* alpha-Y2Si2O7 (P-1): r²SCAN formation energy -3.48 eV/atom
* AgTe5 (P-1), spin polarisation off: r²SCAN+rVV10 formation energy 0.03 eV/atom
* BaAl4O7 (Pnma): r²SCAN formation energy -3.29 eV/atom
* Au2Cd3In (Pmc2_1): r²SCAN formation energy -0.19 eV/atom
* BiSc3Te3 (P2_1/m): r²SCAN+rVV10 formation energy -1.23 eV/atom
* Mg2CdO3 (Immm): r²SCAN formation energy -2.32 eV/atom
* CaHgCd2Se4 (I-42m): r²SCAN+rVV10 formation energy -0.90 eV/atom
* NaTa3N5 (C2/m), spin polarisation off: r²SCAN formation energy -1.17 eV/atom
* WMoO4 (P21/c): r²SCAN+U formation energy -2.07 eV/atom
* K3Nb8O10F4 (P4mm): r²SCAN formation energy -2.62 eV/atom
* CsNbOBr4 (C2): HSEsol formation energy -1.65 eV/atom
* LaRh6Si4 (P-6m2): r²SCAN formation energy -1.03 eV/atom
* Sr2Ga3Sn (P6/mmm): r²SCAN formation energy -0.63 eV/atom
* Na2Ca3I8 (R-3m): HSE06 formation energy -1.67 eV/atom
* Li2PdF6 (P4_2/mnm): r²SCAN0 formation energy -2.34 eV/atom
* LaMoGe3 (P6_3/mmc): r²SCAN formation energy -0.51 eV/atom
* MgSb2 (Immm): r²SCAN+rVV10 formation energy -0.13 eV/atom
* BaPdSn3 (I4mm): r²SCAN formation energy -0.67 eV/atom
* Y4ZnSe3 (I4/mmm): r²SCAN formation energy -1.64 eV/atom
* Sr3Al2O6 (Cm): r²SCAN formation energy -3.13 eV/atom [experimental value: Sr3Al2O6 (Pa-3): formation enthalpy -844.79 kcal/mol (298 K)]
* YScS2 (R-3m): PBEsol formation energy -2.07 eV/atom
* Cu2SiSeS2 (Imm2): r²SCAN+rVV10 formation energy -0.49 eV/atom
* cubic NaWO3: r²SCAN formation energy -2.29 eV/atom
* VSiO3 (C2/c): r²SCAN+rVV10 formation energy -2.76 eV/atom